Simulation summary

formula  space group  case  method  remark  ⁶⁹Ga isotropic hyperfine coupling [MHz]  ⁶⁹Ga anisotropic hyperfine parameter b (A∥ = a + 2b) [MHz]
wurtzite GaN  P63mc, No. 186  Li_Ga-Mn_Ga associate, charge -2, spin 2, about Cs symmetry, nucleus: Ga with 4 N at 1.89 to 1.97 Å, 3.13 Å from the atom with the most spin, mean of 2 alike  DFT-HSE06  the isotropic part lacks core polarization  10.7  0.76
β-Ga2O3  C2/m, No. 12  C_O-Mg_Ga associate, charge 0, spin 1/2, on the O site with 3 Ga at a mean 1.91 Å and the Ga site with 6 O at a mean 2.00 Å, about C1 symmetry, nucleus: Ga with 5 O at 1.97 to 2.08 Å and 1 C at 2.02 Å, 2.02 Å from the atom with the most spin  PBEsol on HSE06 geometries  the isotropic part lacks core polarization  -16.1  6.66
cubic GaP  -  Si_Ga-Vac_P associate, charge +1, spin 1/2, about Cs symmetry, nucleus: Ga with 3 P at 2.38 to 2.44 Å, 3.65 Å from the atom with the most spin, mean of 2 alike  PBEsol on HSE06 geometries  this charge is never the stable one; the isotropic part lacks core polarization  350  13.8